Computed values

Cl-substituted bixbyite In2O3(111) (initially bare, 3.4 O nm⁻² replaced, 2 Cl for each), 1.78 nm² supercell by r²SCAN+rVV10 (remark: a rebuilt layer, which a real surface needn't reach; from a provisional projection) → mean ICOHP for Cl-In pairs where the added Cl binds to 3 In -2.56 eV, mean ICOBI per Cl–In bond, added Cl with 3 In neighbors 0.35
Ru (0001), bare, H2O adsorbed on a full inhibitor layer of butanethiol (bound by BuSH → C4H9S* + ½ H2; 5.7 per nm²), in-plane cell area 1.57 nm², pressure of the gas 10 Pa by transition-state theory on r²SCAN+rVV10 (remark: this method missed its lab check on layers' densities and losses) → log10 θeq of the intact molecule at 250 °C, neglecting reactions -9.6
gas-phase reaction AsCl2(OMe) → AsCl2 + OMe by a collision-limit estimate on ωB97M(2)//PBE0-D3(BJ) (remark: not checked against measurements) → log10 of the upper-bound first-order rate constant (s⁻¹) in the high-pressure limit at 200 °C -16.1, log10 of the upper-bound first-order rate constant (s⁻¹) in the high-pressure limit at 300 °C -10.0, log10 of the upper-bound first-order rate constant (s⁻¹) in the high-pressure limit at 400 °C -5.8
adsorbate-free Si(100) with buckled Si-Si dimers in a p(2×2) arrangement, surface Si atom (bonded to 3 Si, and to O of the adsorbate; 0.4 Å below the adsorbate-free surface's top heavy atom) beside intact adsorbed Si(OEt)4, areal coverage of 0.85 per square nanometer by r²SCAN ΔSCF on r²SCAN+rVV10 geometries (remark: its lab check passed, but had no case like this; at best metastable, as a reacted form is lower) → Si 2p3/2 XPS binding energy referred to the vacuum level of the surface before adsorption and calibrated to a single measured peak 105.29 eV, ΔEB(Si 2p3/2) relative to the substrate line 1.05 eV, initial-state Si 2p3/2 chemical shift referenced to the substrate signal 0.91 eV, final-state relaxation term in BE(Si 2p3/2) − BE(substrate Si 2p3/2) 0.14 eV
a-InGaZnO4 at a low density of 5.24 g/cm³, O atom (bonded to 3 In and 1 Ga at 1.89 to 2.26 Å), no defects, quench #6 by r2SCAN meta-GGA (remark: such values missed their lab check; a learned potential made the glass) → ¹⁷O NMR quadrupolar coupling parameter C_Q -2.41 MHz, electric field gradient asymmetry parameter 0.77
amorphous 5:1:3 indium-gallium-zinc oxide, 12 O atoms (those within 4 Å of the defect) at an O vacancy holding one H (charge -1; as H on metal; the missing O was bonded to 3 In and 1 Zn; nearest metals In at 1.9 Å, Zn at 2.3 Å, In at 2.3 Å, In at 2.5 Å and In at 3.7 Å) by r2SCAN meta-GGA (remark: not checked against measurements; a learned potential made the glass; it may ionize in a larger cell; metals trap two of the electrons, and in HSE06 such forms are almost never as stable as charge +1; without the cell's charged background, about 0.2 eV higher per unit of positive charge) → average O 1s XPS binding-energy shift (initial-state approximation, referenced to the same atoms without the defect) -0.08 eV
gaseous Rh(acac)⁻, doublet, anion of: (acetylacetonato)rhodium by ωB97M-V//ωB97X-D3(BJ) (remark: a ground state's spin is unsure; spin-contaminated) → quartet–doublet electronic energy gap (EQ − ED) 0.08 eV
initially bare monoclinic ZrO2(-111), after replacing 3.0 O per nm² by 2 Cl each, 1.33 nm² cell by r²SCAN+rVV10 → mean QTAIM (Bader) atomic charge of added Cl bonded to 2 Zr -0.68 e, mean Cl-Zr bond distance for added Cl coordinated to 2 Zr 2.652 Å
model SiOCH: methylated a-SiO2, 2.8 Si-CH3 nm⁻², 1.4 OH nm⁻², reaction O-H* + HfCl4 → O-HfCl3* + HCl at a full inhibitor layer of (dimethylamino)trimethylsilane (bound by SiMe3(NMe2) + H* → SiC3H9* + C2H7N; 0.7 per nm²), surface cell area 1.45 nm² by rev-vdW-DF2//r²SCAN+rVV10 (remark: not checked against measurements; one patch of a glass that a learned potential made; the slab may have a lower form) → energy of the transition state with respect to the separated reactants 0.31 eV, Ea from the adsorbed state 0.71 eV, ETS(inhibited) − ETS(uninhibited), each at its best site 0.52 eV, energy of the adsorbed products relative to the separated reactants 0.04 eV, reaction energy to the fully separated products, referenced to the separated reactants 0.36 eV
TiF⁻ + F dissociation channel of electron attachment to an isolated TiF2 molecule by B2GP-PLYP-D3(BJ)//ωB97X-D3(BJ) (remark: not checked against measurements) → thermodynamic threshold energy at 0 K 5.54 eV
Si0.5Ge0.5(100)-(2×1) slab whose dimer atoms each carry one H, reaction Si-H* + SiMe3(NMe2) → Si-SiMe3* + HNMe2 (ligand exchange on a hydrogen-ended surface), 1.22 nm² supercell by HSE06-D3(BJ)//r²SCAN+rVV10 (remark: not checked against measurements; one random arrangement of the alloy) → adsorption energy before reaction (negative if bound) -0.57 eV, reaction energy with both reactants and products at infinite separation -0.18 eV, energy change from separated reactants to products still adsorbed on the surface -0.53 eV, E_des of the gaseous product 0.35 eV
clean Ru(0001) compared with amorphous HfO2 with an OH density of 6.7 nm⁻², initial uptake of bis(ethylcyclopentadienyl)ruthenium after the inhibitor acetic acid (100 Pa; a layer with a one-molecule gap in each cell wherever it stays), at 10 Pa precursor by transition-state theory on rev-vdW-DF2//r²SCAN+rVV10 (no better than guessing on published processes) (remark: this method missed its lab check on sticking probabilities; first steps on ideal surfaces, not a film's selectivity; one patch of a glass that a learned potential made; this approach missed its lab check on selectivity; uptake on HfO2 is rough; uptake on Ru(0001) is rough) → log10 of the uptake rate ratio of Ru(0001) to HfO2 at 150 °C 18.3, log10 of the uptake rate ratio of Ru(0001) to HfO2 at 250 °C 14.6, log10 of the uptake rate ratio of Ru(0001) to HfO2 at 350 °C 12.4
oxygen vacancy near the a-HfO2/a-SiO2 interface, a-HfO2 side, 2.7 Å from interface 1, site with 3 Hf nearest neighbors by r2SCAN meta-GGA (remark: one site in one model; shallow levels aren't counted; includes a wider rearrangement of the stack; a lower structure may be missing) → stable charge state at the a-HfO2 VBM 2 e, stable charge state at the CBM of amorphous HfO2 0.00 e
copper dialuminide (CuAl2) in I4/mcm, freestanding 0.57 nm (110) film, 5 atomic planes, both surfaces truncated at the Al plane 1.35 Å above the next Al plane, ordered array of 4.9 H adatoms per nm² on the upper surface by RPBE on rescaled r²SCAN geometries (remark: this method missed its lab check on elements' work functions) → (Φ_top + Φ_bottom)/2 4.34 eV
SiF2N(CH3)2* dissociation to N(CH3)2* + SiF2* on NiSi2(111)-Si by optB88-vdW//rev-vdW-DF2 (remark: not checked against measurements) → ΔEr (each adsorbed species calculated separately) 0.34 eV
gas-phase dissociation PMe2(SMe)⁺ → PMe2⁺ + SMe by ωB97M-V//ωB97X-D3(BJ) (remark: not checked against measurements) → fragmentation energy at 0 K 2.90 eV